First-principles data

When GaAlB$_{3}$N$_{5}$ in R3m, no. 160 is calculated with HSEsol, the effective mass of electrons is 0.43 m0. We ran LDA on CsSiH3 in P21/m and found that its effective mass of electrons is 0.96 m0. We ran r²SCAN on the yttrium silver selenide YAgSe$_{2}$ in C2, no. 5 and found that its effective mass of electrons is 0.49 m0. We ran WC on Mg3GeS4 in I-42m and found that its effective mass of electrons is 0.51 m0. We ran LDA on CuAu-ordered GaAlN$_{2}$ in P-4m2, no. 115 and found that its effective mass of electrons is 0.28 m0. When ZrRuCl6 in P31m is calculated with LDA, the effective mass of electrons is 1.64 m0. We ran LDA on CaSiAs2 in I-42d and found that its effective mass of electrons is 0.44 m0. We ran r²SCAN on Fr$_{2}$Mn$_{2}$Br$_{5}$Cl in Amm2, no. 38 (remark: not the ground state) and found that its effective mass of electrons is 1.56 m0. When Sb3AsO4F4 in P1 is calculated with HSE06+D3(BJ) (remark: doubtful: it relaxed to a cell whose proportions differ from the given one's by over 8%), the effective mass of electrons is 1.08 m0. We ran MVS on scandium oxysulfide in P-3m1, no. 164 and found that its effective mass of electrons is 0.82 m0. When Rb$_{3}$Cr$_{3}$SeS$_{5}$ in Cm, no. 8 is calculated with PBEsol (remark: doubtful), the effective mass of electrons is 0.84 m0. We ran LDA on the lanthanum nickel antimonide LaNiSb in F-43m, no. 216 and found that its effective mass of electrons is 0.51 m0. When CsScSeTe in R3m is calculated with r²SCAN, the effective mass of electrons is 0.58 m0. When Na2MgCdAs2 in P-4m2 is calculated with BEEF-vdW (remark: doubtful: the gap is so narrow that the bands may be inverted), the effective mass of electrons is 0.04 m0. When SnSiS$_{4}$ in I-4, no. 82 is calculated with mTASK, the effective mass of electrons is 1.24 m0. When Ag$_{8}$SF$_{6}$ in R-3, no. 148 is calculated with r²SCAN, the effective mass of electrons is 0.36 m0. We ran r²SCAN on GaAl$_{5}$P$_{3}$As$_{3}$ in Pmm2, no. 25 (remark: doubtful) and found that its effective mass of electrons is 0.32 m0. We ran BLYP on YGeNO$_{2}$ in Imma, no. 74 and found that its effective mass of electrons is 0.94 m0. We ran r2SCAN-L on the magnesium cadmium zinc oxide MgCdZnO$_{3}$ in P3m1, no. 156 and found that its effective mass of electrons is 0.20 m0. We ran r2SCAN+D3(BJ) on the zinc hafnium oxide Zn$_{6}$HfO$_{8}$ in Fm-3m, no. 225 and found that its effective mass of electrons is 0.24 m0. When Ba$_{2}$Sr$_{2}$Ag$_{4}$Sb$_{3}$As in Cm, no. 8 is calculated with r²SCAN (remark: doubtful: the gap is so narrow that the bands may be inverted), the effective mass of electrons is 0.28 m0. We ran LDA on Mg$_{4}$Zn$_{4}$S$_{5}$Se$_{3}$ in P3m1, no. 156 and found that its effective mass of electrons is 0.18 m0. We ran r2SCAN+D3(BJ) on C2FNO in P-1 (remark: doubtful) and found that its effective mass of electrons is 4.09 m0. When the lanthanum bismuth oxide LaBiO$_{4}$ in I4$_{1}$/a, no. 88 is calculated with r2SCAN+D3(BJ), the effective mass of electrons is 0.48 m0.